DFT results

| formula | symmetry | case | functional | remark | formation energy [eV] |
|---|---|---|---|---|---|
| In2Al2PAs3 | R3m | neutral In-site vacancy (next to 1 As and 3 P), relative to the pure elements, supercell of 32 atoms | DFT (LDA) | doubtful | 3.80 |
| Hg3Zn2CdS3Se3 | P31m | neutral antisite Hg on the Se sublattice, relative to the pure elements, supercell of 36 atoms | DFT (r2SCAN) | - | 2.78 |
| InB2P2As | I-4m2 | neutral antisite B on the P sublattice, relative to the pure elements, supercell of 30 atoms | SevenNet-0 (machine-learned potential) | - | 1.41 |
| LaSc2S4I | P4/mmm | neutral S-site vacancy, relative to the pure elements, supercell of 32 atoms | DFT (r2SCAN) | - | 3.43 |
| IrCuAl4 | R-3m | neutral H interstitial defect, relative to the pure elements, supercell of 24 atoms | r2SCAN+SOC | doubtful: it includes the strain energy of another functional's geometry | 0.40 |
| Ta2BP | R-3m | neutral O interstitial defect, relative to the pure elements, supercell of 28 atoms | MACE-MPA-0 (machine-learned potential) | - | -0.38 |
| SiGe2 | P3m1 | neutral Ge-site vacancy (site 2 of 8), 36-site supercell, μ_Ge at the Ge-rich limit | DFT-PBEsol | doubtful | 3.13 |
| GeSi5N8 | R-3m | neutral antisite Ge on the Si sublattice (4-fold site), relative to the pure elements, supercell of 28 atoms | DFT (r2SCAN) | doubtful: it includes the strain energy of another functional's geometry | 2.22 |
| Sb2SSeTe | - | neutral Se-site vacancy in a sheet, relative to the pure elements, supercell of 35 atoms | DFT-PBEsol | - | 1.83 |
| Zn2SSe | P-4m2 | neutral S-site vacancy, biaxially strained by -1% in the (001) plane, supercell of 32 atoms, pure-element chemical potentials | DFT (LDA) | doubtful: it includes the strain energy of another functional's geometry | 4.35 |
| Si2CGe | R3m | neutral Ge-site vacancy, relative to the pure elements, supercell of 28 atoms | PET-OMAD-S (machine-learned potential) | - | -0.78 |
| BaSrZn2Ge2 | P-6m2 | neutral Ba-site vacancy, relative to the pure elements, supercell of 24 atoms | DFT-PBE | - | 2.78 |